DFT results

Task: estimate the DFT-PBEsol result for planar-constrained hexagonal h-AlN with 4.17% of the cations replaced by Sb (cell and ions relaxed to zero stress, single Al$_{46}$Sb$_{2}$N$_{48}$ SQS cell) (remark: not checked against measurements).
Answer: lattice constant a 3.332 Å and lattice constant c 4.209 Å

Q: What does ωB97M-V/SMD//B3LYP-D4 give for Si–O bond rupture in Si(OH)$_{3}$-OH on reaction with H$_{3}$PO$_{4}$ in aqueous medium (1 M etchant, 4 more waters treated explicitly, associative channel) (remark: this method missed its lab check)?
A: The electronic energy of the third transition state relative to the separated reactants (Si-O breaks) is -18.3 kJ/mol and the electronic energy of the product complex relative to the separated reactants is -49.7 kJ/mol.

Q: What does optB88-vdW//rev-vdW-DF2 give for the conversion of surface-bound cyclo[CH(SiI$_{2}$)CHCHCHCH] to surface-bound cyclo[CH(SiI)CHCHCHCH] and one iodine adatom on the scandium/silicon-terminated (010) face of ScSi (cell edges c < a < b) (remark: the same calculation in rev-vdW-DF2 missed its lab check; only an estimate, as no saddle converged)?
A: The activation barrier from the adsorbed reactant is 0.13 eV.

Task: estimate the DD-PBE0 on HSE06 geometries result for the Mn–Be complex (Mn$_\text{Ga}$–Be$_\text{i}$) in gallium mononitride (charge +2, spin 2, about Cs symmetry, nucleus: Ga with 4 N at 1.92 to 1.95 Å, 3.24 Å from the atom with the most spin, mean of 2 alike) (remark: the sign means little, as η is near 1).
Answer: quadrupole coupling eQVzz/h of ⁶⁹Ga 6.40 MHz

Q: What does rev-vdW-DF2 give for C overlayer of adatoms on Al-terminated Ni$_{2}$Al$_{3}$(10$\bar{1}$1) (lateral cell area: 1.21 nm²) (remark: not checked against measurements; the surface itself rearranges; at best metastable in rev-vdW-DF2; lies above a mixture of thinner and denser layers in rev-vdW-DF2)?
A: The mean formation energy per adsorbate (10.8 per nm², against CH4(g) and H2(g)) is 2.09 eV.

Q: What does RPBE on r²SCAN geometries give for vacancy-mediated migration of Li in rhodium aluminide (Pm$\bar{3}$m, #221) (on the Rh sublattice, in a pair with one Rh vacancy) (remark: not checked against measurements; an upper bound; activation energies built on it missed their lab check)?
A: The migration barrier (in all three dimensions) is 3.17 eV and the top of the highest hop in which the guest moves (above the lowest guest-vacancy pair) is 1.72 eV.

Task: estimate the DFT (r2SCAN) result for an O atom (bonded to 1 In and 2 Ga; 3.82 Å from the defect) at an O vacancy (charge 0; the missing O was bonded to 1 In and 2 Ga; nearest metals Ga at 1.5 Å, In at 2.1 Å, Ga at 2.1 Å, In at 3.0 Å and In at 3.5 Å) in amorphous In-Ga-O with In:Ga = 2:1 (remark: not checked against measurements; a learned potential made the glass; with the core hole its sign may differ).
Answer: initial-state O 1s binding-energy shift (relative to its element's mean in the defect-free film) 0.66 eV and initial-state O 1s binding-energy shift (relative to the same atom without the defect) 0.00 eV

Task: estimate the rev-vdW-DF2 result for the band of the bend of OH bonded to two Al (the 5th highest in wavenumber of 7 such; 2 modes per cell) at the reacting site before the step O-H* + (O)2MoF4* → (O)3MoF3* + HF (earlier: MoF6 binds at O-H and loses F as HF, then the grafted group loses F as HF to another O-H) on (0001)-oriented α-Al$_{2}$O$_{3}$ with a hydroxylated surface (15.3 bridging OH sites/nm²) (A$_{cell}$ = 1.4 nm²) (remark: not checked against measurements; less sure, as it couples to atoms that were held).
Answer: infrared intensity (per cell, field normal to the surface) 27 km/mol